[PBEsol + Landauer transport] L1₂ Al3Sc Σ3 (112)[1-10] symmetric tilt grain boundary with Cu replacing Sc, 0.61 solute atoms per nm² (remark: the same calculation in r2SCAN missed its lab check on pure metals' clean boundaries; may not be converged): increase in resistance-area product over the clean boundary = 0.040 fΩ m², specific resistance = 1.78 fΩ m², mean electron reflectance = 50.1 %, area-normalized Landauer conductance = 0.2816 ×10¹⁵ S/m²
[RPBE//rev-vdW-DF2] SiHCl2 adsorbed on Si-terminated IrSi(011) (axes b < a < c) precovered with 2.5 CH2CHCH2 per nm², 1.57 nm² cell (remark: the same calculation in rev-vdW-DF2 missed its lab check on clean surfaces; an adsorbed state may be short-lived): shift in adsorption energy vs. the clean surface (positive if weaker) = 0.95 eV
[HSE06] O vacancy with added NH near the interface of amorphous Al2O3 on β-Ga2O3(-201), 1.1 Å into the amorphous Al2O3 from interface 1 (remark: one site in one model; the passivant doesn't stay bonded at the defect; not checked against measurements): E_b (positive if bound) relative to an isolated NH radical at fixed charge +1 = 5.24 eV
[rev-vdW-DF2] hydroxylated wurtzite ZnO(0001), with 5.6 bridging OH per nm², ordered monolayer of the silanetriol C18H40O3Si (O-H* + R-Si(OH)3 → O-Si(OH)2R* + H2O, R = octadecyl), 3.7 molecules per nm², 2 per cell (remark: not checked against measurements; the polar slab has an unscreened field; the silanes aren't cross-linked; protons moved, so the layer isn't quite the equation's product; includes a rearrangement of the surface): SAM formation energy per molecule vs the unfunctionalized surface and gas-phase precursor (negative if exothermic) = -2.94 eV, area-normalized reaction energy with respect to the uncoated substrate and the vapor (negative values favorable) = -10.9 eV/nm²
[LAK on r²SCAN geometries] amorphous In-Zn oxide (In:Zn = 2:1), In atom (bonded to 6 O; 3.86 Å from the defect) at interstitial H (charge -1; as a hydroxyl; nearest metals In at 2.4 Å, In at 2.5 Å, In at 2.6 Å, Zn at 2.6 Å and In at 2.9 Å) (remark: such values missed their lab check, which had only other elements; a learned potential made the glass; the structure isn't a minimum in HSE06; it may ionize in a larger cell; metals trap two of the electrons, and in HSE06 such forms are almost never as stable as charge +1; includes a lasting rearrangement of the glass): nuclear quadrupole interaction constant C_Q(¹¹⁵In) = -274 MHz
[PBEsol ΔSCF on r²SCAN+rVV10 geometries] clean C54-TiSi2(001) slab, C atom (in C6H18HfN3; bonded to 3 H and N; C-N 1.45 Å) of reacted HfCp(NMe2)3 (split into C6H18HfN3 (on Si and Ti) and C5H5 (on Ti)), coverage 0.64 per nm² (remark: its lab check passed, but had no case like this; the thin slab distorts; the surface is metastable, as it has a lower form; other products may be lower; the hole is probably overscreened in this small cell; a charge-transfer final state, so the main line may lie higher): C 1s binding energy (referenced to the Fermi level, calibrated to one measured line) = 286.24 eV
[r²SCAN on r²SCAN+rVV10 geometries] clean m-HfO2(001), surface Hf atom (bonded to 5 O, and to O of the adsorbate; 0.8 Å below the adsorbate-free surface's top heavy atom) beside intact adsorbed H2O, coverage 0.95 per nm² (remark: the surface is metastable, as it has a lower form; at best metastable, as a reacted form is lower): initial-state Bader charge of Hf (no core hole) = 2.62 e, final-state Bader charge of Hf, including the core-hole charge = 2.76 e
[r²SCAN molecular dynamics] GaInO4Zn, knocked-on oxygen atom, layered, Ga/Zn-ordered structure, axes b < a < c, bonded to 2 Ga and 2 Zn, 182-atom cell at 0 K, kicked along [0.08 1 0.03], 40° from pointing at a bonded neighbour, on a line that passes 0.6 Å from the O atom 3.2 Å ahead (remark: this method missed its lab check in oxides; may be off, as a trajectory didn't conserve energy well; may depend on the k-points and the cell's size): TDE for any surviving defect = 16.4 eV, threshold displacement energy for Frenkel pair formation (not necessarily involving the struck atom) = 16.4 eV
[r²SCAN+rVV10] Na and Y co-doped wurtzite ZnO (16.7% and 16.7% of cation sites, respectively), stress-free, one quasi-random Zn32Na8Y8O48 cell, lowest unconstrained path found for polarization reversal in 48 formula units (remark: not checked against measurements): activation barrier for ferroelectric switching = 21.3 meV per formula unit
[PBEsol ΔSCF on r²SCAN+rVV10 geometries] chlorinated α-Al2O3(0001), with 5.1 terminal Cl and 5.1 bridging OH per nm², Al atom (in C4H10AlO; bonded to O and C, and to 3 O of the surface) of the adsorbed product of the step O-H* + AlMe2(OiPr) → O-AlMe(OiPr)* + CH4, coverage 0.73 per nm² (remark: not checked against measurements; the product may have lower forms): shift in aluminum 2p3/2 binding energy from that of aluminum bonded to O and 2 C in dimethylaluminium isopropoxide vapour = 1.53 eV
[ωB97X-D3(BJ)] the gas-phase protolysis Zr(NH2)2Cl2 + NH3 → Zr(NH2)3Cl + HCl: reaction entropy change ΔS at 298 K and a pressure of 1 bar = -7.8 J/(mol K), change in zero-point energy on reaction = -10.3 kJ mol⁻¹
[PBEsol on rescaled r²SCAN geometries] Ti2AlN [P63/mmc], O trapped at a vacancy of N, O next to 6 Ti, including the vacancy's formation, O taken from H2O with release of H2, removed N referred to the pure element (remark: not checked against measurements): solution energy E_sol excluding zero-point energy = 1.54 eV, impurity solution energy after r2SCAN zero-point correction = 1.32 eV
[RPBE//r²SCAN+rVV10] hydroxylated α-cristobalite SiO2(101) surface with a single-silanol density of 4.9 OH/nm², etch step (*O)SiF3 + HF(g) + NH3(g) → *OH + NH3(g) + SiF4(g) (HF breaking the last Si-O back bond, with NH3 as the proton's relay; once the site has reacted with 2 HF), 1.63 nm² cell (remark: not checked against measurements): reaction energy from the separated reactants to the separated products = -0.47 eV, ΔE from separated reactants to adsorbed products, prior to desorption = -0.41 eV, desorption energy of the two gaseous products together = -0.06 eV
[r²SCAN+rVV10] pristine Ir(111) slab, band of the antisymmetric C-H stretch of CH3 bonded to C (4 modes per cell) at the reacting site after the step ZnEt2 → ZnEt* + Et*, 1.0 nm² cell (remark: such values missed their lab check in r2SCAN+rVV10; noisy force constants; the product may have lower forms): intensity-weighted average harmonic wavenumber = 3033 cm^-1, anharmonic vibrational frequency in the Morse approximation = 2901 cm^-1, harmonic frequency with H replaced by D = 2243 cm^-1
[r²SCAN on r²SCAN+rVV10 geometries] amorphous phase of ZnSnO3, reaction Zn-O + HF → Zn-F + H-O of one molecule with one Zn-O bond, at one 2.07 Å bond picked for a low transition state, with the attacked Zn bonded to 4 O, and the leaving O to 3 Zn and 1 Sn at angles of 97°, 111° and 125° to the bond (remark: the same calculation in r2SCAN+rVV10 missed its lab check on reaction energies; a learned potential made the glass; other bonds change too; the search is unsure in glasses with a metal; the molecule falls apart with no barrier; includes a lasting rearrangement of the glass): product-state energy with the free molecule plus empty glass as the zero of energy (negative = more stable) = -0.49 eV
[LAK on r²SCAN geometries] amorphous In-Ga mixed oxide with a molar In-to-Ga ratio of 1:2, O atom (bonded to 1 In and 2 Ga; 2.53 Å from the defect) at an O vacancy holding one H (charge -1; as H on metal; the missing O was bonded to 1 In and 2 Ga; nearest metals Ga at 1.7 Å, Ga at 1.9 Å, In at 2.2 Å, In at 3.2 Å and Ga at 3.5 Å) (remark: such values missed their lab check; a learned potential made the glass; the structure isn't a minimum in HSE06; metals trap two of the electrons, and in HSE06 such forms are almost never as stable as charge +1): electric quadrupole coupling constant C_Q of the O-17 nucleus = 5.91 MHz